Computed values

otherwise H-covered Si(001)-2×1, band of the scissor of BH2 bonded to Ge and Si (one mode per cell) at the reacting site after the step B2H6(g) → BH3* + BH3(g) (at the two atoms of one dimer (bare Si and bare Ge)), 2.4 nm² cell
functional: DFT (PBEsol)
remark: not checked against measurements; the product may have lower forms
IR band intensity per simulation cell (electric field along the surface normal): 10 km/mol

SiO₂(101) (α-cristobalite, 4.9 single silanols/nm²), band of the O-H stretch of weakly hydrogen-bonded OH bonded to Si (the lower in wavenumber of 2 such; one mode per cell) at the reacting site after the step O-H* + MoOCl4 → O-MoOCl3* + HCl, 1.6 nm² cell
functional: DFT (PBEsol)
remark: not checked against measurements; the product may have lower forms; rough, from few k-points
IIR per cell (in-plane, x + y): 930 km/mol